r²SCAN gives monoclinic Fe6Ga in C2/m, #12 a cell volume per atom of 12 Å³/atom. DFT-LDA gives monoclinic ordered InSbTe0.5S2.5 in Cm, #8 a cell volume per atom of 24 Å³/atom. PET-OMat-S (machine-learned potential) predicts that Heusler TiPd2In has a cell volume per atom of 17 Å³/atom. r2SCAN+D3(BJ) predicts that monoclinic ZrICl in Cm, #8 has a cell volume per atom of 29 Å³/atom. PET-OMat-S (machine-learned potential) predicts that trigonal CsZnInCl6 in P312, #149 has a cell volume per atom of 33 Å³/atom. Stillinger-Weber (force field) gives monoclinic ordered Cd0.8Hg0.2S0.8Te0.2 in Cm, #8 a cell volume per atom of 26 Å³/atom. SevenNet-l3i5 (machine-learned potential) predicts that monoclinic Sr2SiO4 in P2_1/m, #11 has a cell volume per atom of 15 Å³/atom. PET-OMAD-S (machine-learned potential) predicts that tetragonal Cu6AlGe in P4/mmm, #123 has a cell volume per atom of 12 Å³/atom.